DFT results

compound & case & method & remark & NQCC C_Q for ¹⁷O [MHz] & asymmetry ηQ of the quadrupole coupling tensor \\
\hline
amorphous phase of InGaZnO₄ (270 K/ps quench) & O atom (bonded to 1 In, 1 Ga and 2 Zn; 3.48 Å from the defect) at interstitial H (charge -1; as a hydroxyl; nearest metals Zn at 2.4 Å, Zn at 2.5 Å, Ga at 2.5 Å, Zn at 2.9 Å and Zn at 3.1 Å) & DFT-r2SCAN & such values missed their lab check; a learned potential made the glass; metals trap two of the electrons, and in HSE06 such forms are almost never as stable as charge +1 & -2.28 & 0.43 \\